Q: What does r2SCAN+rVV10//rev-vdW-DF2 give for CoCp2 adsorbed on Al/Co-terminated CoAl(110) (remark: the same calculation in rev-vdW-DF2 missed its lab check on binding energies; the program warned about an electronic state; the slab's lower magnetic state isn't used)?
A: The adsorption Gibbs free energy ΔG_ads(T, p) at T = 200 °C and p = 10 Pa, harmonic approximation is -0.08 eV, the adsorption Gibbs free energy ΔG_ads(T, p) at T = 300 °C and p = 10 Pa, harmonic approximation is 0.22 eV and the adsorption Gibbs free energy ΔG_ads(T, p) at T = 400 °C and p = 10 Pa, harmonic approximation is 0.52 eV.

Task: estimate the rev-vdW-DF2 result for Si-terminated NiSi2(111) slab with adsorbed cyclo[CH(SiH3)CHCHCHCH] (remark: this method missed its lab check on binding energies).
Answer: adsorption Gibbs free energy ΔG_ads(T, p) at T = 200 °C and p = 10 Pa, harmonic approximation 0.09 eV, adsorption Gibbs free energy ΔG_ads(T, p) at T = 300 °C and p = 10 Pa, harmonic approximation 0.38 eV and adsorption Gibbs free energy ΔG_ads(T, p) at T = 400 °C and p = 10 Pa, harmonic approximation 0.66 eV

Task: estimate the RPBE//rev-vdW-DF2 result for SiCl2 adsorbed on Ru/Si-terminated CsCl-type RuSi(110) (remark: the same calculation in rev-vdW-DF2 missed its lab check on binding energies).
Answer: adsorption Gibbs free energy ΔG_ads(T, p) at T = 200 °C and p = 10 Pa, harmonic approximation -0.51 eV, adsorption Gibbs free energy ΔG_ads(T, p) at T = 300 °C and p = 10 Pa, harmonic approximation -0.26 eV and adsorption Gibbs free energy ΔG_ads(T, p) at T = 400 °C and p = 10 Pa, harmonic approximation 0.00 eV

Q: What does optB88-vdW//rev-vdW-DF2 give for Al(N(CH3)2)2Cl adsorbed on the Al-terminated γ-TiAl(110) surface (remark: the same calculation in rev-vdW-DF2 missed its lab check on binding energies)?
A: The adsorption Gibbs free energy ΔG_ads(T, p) at T = 200 °C and p = 10 Pa, harmonic approximation is -1.29 eV, the adsorption Gibbs free energy ΔG_ads(T, p) at T = 300 °C and p = 10 Pa, harmonic approximation is -0.97 eV and the adsorption Gibbs free energy ΔG_ads(T, p) at T = 400 °C and p = 10 Pa, harmonic approximation is -0.66 eV.

Task: estimate the optB88-vdW//rev-vdW-DF2 result for C2H4 on Si-terminated C54-TiSi2(111) (remark: the same calculation in rev-vdW-DF2 missed its lab check on binding energies).
Answer: adsorption Gibbs free energy ΔG_ads(T, p) at T = 200 °C and p = 10 Pa, harmonic approximation 0.48 eV, adsorption Gibbs free energy ΔG_ads(T, p) at T = 300 °C and p = 10 Pa, harmonic approximation 0.74 eV and adsorption Gibbs free energy ΔG_ads(T, p) at T = 400 °C and p = 10 Pa, harmonic approximation 0.99 eV

Task: estimate the RPBE//rev-vdW-DF2 result for the Al(C2H5)Cl2 adsorbate on the Al/Ir-terminated IrAl(110) facet (remark: the same calculation in rev-vdW-DF2 missed its lab check on binding energies).
Answer: adsorption Gibbs free energy ΔG_ads(T, p) at T = 200 °C and p = 10 Pa, harmonic approximation 0.47 eV, adsorption Gibbs free energy ΔG_ads(T, p) at T = 300 °C and p = 10 Pa, harmonic approximation 0.75 eV and adsorption Gibbs free energy ΔG_ads(T, p) at T = 400 °C and p = 10 Pa, harmonic approximation 1.03 eV

Task: estimate the rev-vdW-DF2 result for atomic Zn adsorbed on W(110) (remark: this method missed its lab check on binding energies).
Answer: adsorption Gibbs free energy ΔG_ads(T, p) at T = 200 °C and p = 10 Pa, harmonic approximation -0.55 eV, adsorption Gibbs free energy ΔG_ads(T, p) at T = 300 °C and p = 10 Pa, harmonic approximation -0.35 eV and adsorption Gibbs free energy ΔG_ads(T, p) at T = 400 °C and p = 10 Pa, harmonic approximation -0.15 eV

Task: estimate the rev-vdW-DF2 result for cyclo[CH(SiI3)CHCHCHCH]/PtSi(011), Si-terminated (axes b < a < c) (remark: this method missed its lab check on binding energies).
Answer: adsorption Gibbs free energy ΔG_ads(T, p) at T = 200 °C and p = 10 Pa, harmonic approximation -0.73 eV, adsorption Gibbs free energy ΔG_ads(T, p) at T = 300 °C and p = 10 Pa, harmonic approximation -0.40 eV and adsorption Gibbs free energy ΔG_ads(T, p) at T = 400 °C and p = 10 Pa, harmonic approximation -0.07 eV

Task: estimate the RPBE//rev-vdW-DF2 result for PF3 adsorbed on the Rh(211) surface (remark: the same calculation in rev-vdW-DF2 missed its lab check on binding energies).
Answer: adsorption Gibbs free energy ΔG_ads(T, p) at T = 200 °C and p = 10 Pa, harmonic approximation -0.10 eV, adsorption Gibbs free energy ΔG_ads(T, p) at T = 300 °C and p = 10 Pa, harmonic approximation 0.14 eV and adsorption Gibbs free energy ΔG_ads(T, p) at T = 400 °C and p = 10 Pa, harmonic approximation 0.39 eV

Task: estimate the rev-vdW-DF2 result for surface-bound AlH2(CH3) on aluminum-terminated Al3Ti(110) (remark: this method missed its lab check on binding energies).
Answer: adsorption Gibbs free energy ΔG_ads(T, p) at T = 200 °C and p = 10 Pa, harmonic approximation -0.62 eV, adsorption Gibbs free energy ΔG_ads(T, p) at T = 300 °C and p = 10 Pa, harmonic approximation -0.36 eV and adsorption Gibbs free energy ΔG_ads(T, p) at T = 400 °C and p = 10 Pa, harmonic approximation -0.09 eV

Q: What does optB88-vdW//rev-vdW-DF2 give for Al(Me-amd)(C2H5)2 surface species on Al/Ni-terminated NiAl(110) (Me-amd: N,N'-dimethylacetamidinate) (remark: the same calculation in rev-vdW-DF2 missed its lab check on binding energies)?
A: The adsorption Gibbs free energy ΔG_ads(T, p) at T = 200 °C and p = 10 Pa, harmonic approximation is 0.19 eV, the adsorption Gibbs free energy ΔG_ads(T, p) at T = 300 °C and p = 10 Pa, harmonic approximation is 0.54 eV and the adsorption Gibbs free energy ΔG_ads(T, p) at T = 400 °C and p = 10 Pa, harmonic approximation is 0.89 eV.

Q: What does optB88-vdW//rev-vdW-DF2 give for AlCl3 adsorbed on the Mo(110) surface (remark: the same calculation in rev-vdW-DF2 missed its lab check on binding energies; some starts fell apart, so it may be short-lived)?
A: The adsorption Gibbs free energy ΔG_ads(T, p) at T = 200 °C and p = 10 Pa, harmonic approximation is -1.20 eV, the adsorption Gibbs free energy ΔG_ads(T, p) at T = 300 °C and p = 10 Pa, harmonic approximation is -0.95 eV and the adsorption Gibbs free energy ΔG_ads(T, p) at T = 400 °C and p = 10 Pa, harmonic approximation is -0.71 eV.

Task: estimate the optB88-vdW//rev-vdW-DF2 result for CH3C(CH2)NH2 adsorbed on Si-terminated CoSi2(111) (remark: the same calculation in rev-vdW-DF2 missed its lab check on binding energies).
Answer: adsorption Gibbs free energy ΔG_ads(T, p) at T = 200 °C and p = 10 Pa, harmonic approximation 0.14 eV, adsorption Gibbs free energy ΔG_ads(T, p) at T = 300 °C and p = 10 Pa, harmonic approximation 0.40 eV and adsorption Gibbs free energy ΔG_ads(T, p) at T = 400 °C and p = 10 Pa, harmonic approximation 0.66 eV

Q: What does RPBE//rev-vdW-DF2 give for surface-bound AlH2(CH3O) on aluminum-terminated Al3Ta(110) (remark: the same calculation in rev-vdW-DF2 missed its lab check on binding energies)?
A: The adsorption Gibbs free energy ΔG_ads(T, p) at T = 200 °C and p = 10 Pa, harmonic approximation is -0.48 eV, the adsorption Gibbs free energy ΔG_ads(T, p) at T = 300 °C and p = 10 Pa, harmonic approximation is -0.21 eV and the adsorption Gibbs free energy ΔG_ads(T, p) at T = 400 °C and p = 10 Pa, harmonic approximation is 0.06 eV.

Task: estimate the RPBE//rev-vdW-DF2 result for I* on Si-terminated TiSi(210) (lattice constants b < c < a) (remark: the same calculation in rev-vdW-DF2 missed its lab check on binding energies).
Answer: adsorption Gibbs free energy ΔG_ads(T, p) at T = 200 °C and p = 10 Pa, harmonic approximation -1.11 eV, adsorption Gibbs free energy ΔG_ads(T, p) at T = 300 °C and p = 10 Pa, harmonic approximation -0.91 eV and adsorption Gibbs free energy ΔG_ads(T, p) at T = 400 °C and p = 10 Pa, harmonic approximation -0.71 eV

Q: What does r2SCAN+rVV10//rev-vdW-DF2 give for Ru(CH2CHCHCH2)(CO)3 adsorbed on the Ru(0001) surface (remark: the same calculation in rev-vdW-DF2 missed its lab check on binding energies)?
A: The adsorption Gibbs free energy ΔG_ads(T, p) at T = 200 °C and p = 10 Pa, harmonic approximation is -3.46 eV, the adsorption Gibbs free energy ΔG_ads(T, p) at T = 300 °C and p = 10 Pa, harmonic approximation is -3.14 eV and the adsorption Gibbs free energy ΔG_ads(T, p) at T = 400 °C and p = 10 Pa, harmonic approximation is -2.83 eV.